DFT results

Q: What does DFT (PBEsol) give for aluminum at the Σ11 (113)[1-10] symmetric tilt boundary of body-centered cubic Mo (one solute atom per 0.99 nm²) (remark: the same calculation in r2SCAN missed its lab check)?
A: The solute segregation energy to the lowest-energy site from a substitutional site in bulk Mo (negative if bound) is -0.35 eV.